Simulation summary

| crystal | case | method | remark | effective coordination number of O | average bond length lav of O [Å] |
|---|---|---|---|---|---|
| erbium-doped tetragonal Hf0.5Zr0.5O2 (space group P42/nmc) with Er on 6.25% of its cation sites and compensating vacancies on 1.56% of its O sites | stress-free, one quasi-random Hf15Zr15Er2O63 cell | r²SCAN+rVV10 | - | 3.4 | 2.158 |
| Pca2₁ Hf0.5Zr0.5O2 with 6.25% La on cation sites, compensated by vacancies on 1.56% of O sites | clamped to the polar phase's (001) plane at 0% biaxial strain, in its own lowest orientation, one quasi-random Hf15Zr15La2O63 cell | r²SCAN+rVV10 | - | 3.3 | 2.141 |
| charge-compensated Be-doped Hf0.5Zr0.5O2, space group Pbcn (No. 60), 3.12% cation-site doping, 1.56% of O sites vacant | stress-free, one quasi-random Zr16Hf15BeO63 cell | r²SCAN+rVV10 | - | 2.8 | 2.061 |
| polar orthorhombic ZrO2 (space group Pca2_1) with 6.25% of the cations replaced by In and 6.25% by Nb | stress-free, one quasi-random Zr28In2Nb2O64 cell | r²SCAN+rVV10 | - | 3.4 | 2.137 |
| monoclinic Hf0.5Zr0.5O2, space group P21/c, with Ti substituted on 12.5% of the cation sublattice | clamped to the polar phase's (001) plane at +2% biaxial strain, in its own lowest orientation, one quasi-random Hf14Zr14Ti4O64 cell | r²SCAN+rVV10 | - | 3.4 | 2.112 |
| antipolar orthorhombic (Pbca) Hf0.5Zr0.5O2 with Co on 3.12% of the cation sites and compensating vacancies on 1.56% of the O sites | stress-free, one quasi-random Zr16Hf15CoO63 cell | r²SCAN+rVV10 | - | 3.4 | 2.136 |
| monoclinic P21/c HfO2 co-doped with Ga (9.38%) and P (9.38%) on the cation sublattice | stress-free, one quasi-random Hf26Ga3P3O64 cell | r²SCAN+rVV10 | - | 2.8 | 1.988 |
| polar orthorhombic (Pca21) Hf0.5Zr0.5O2 with Sc on 12.5% of the cation sites and compensating vacancies on 3.12% of the O sites | (111) film at -2% biaxial strain, one quasi-random Hf14Zr14Sc4O62 cell | r²SCAN+rVV10 | the polar phase is strongly distorted | 3.5 | 2.127 |
| polar orthorhombic (Pca21) Hf0.5Zr0.5O2 with Sn on 12.5% of the cation sites | stress-free, one quasi-random Hf14Zr14Sn4O64 cell | r²SCAN+rVV10 | - | 3.4 | 2.133 |
| tetragonal (P42/nmc) ZrO2 co-doped with Y on 12.5% and Ti on 6.25% of the cation sites, with compensating vacancies on 3.12% of the O sites | stress-free, one quasi-random Zr26Y4Ti2O62 cell | r²SCAN+rVV10 | - | 3.4 | 2.152 |
| P21/c monoclinic phase of Hf0.5Zr0.5O2 with Ba dopants at 6.25% of cation sites and charge-neutralizing O vacancies at 3.12% of sites | clamped to the polar phase's (111) plane at +2% biaxial strain, in its own lowest orientation, one quasi-random Hf15Zr15Ba2O62 cell | r²SCAN+rVV10 | - | 3.2 | 2.128 |
| La,Al-codoped polar orthorhombic (Pca2_1) ZrO2 with La on 6.25% and Al on 6.25% of the cation sites and compensating vacancies on 3.12% of the O sites | stress-free, one quasi-random Zr28La2Al2O62 cell | r²SCAN+rVV10 | the polar phase is strongly distorted | 3.1 | 2.117 |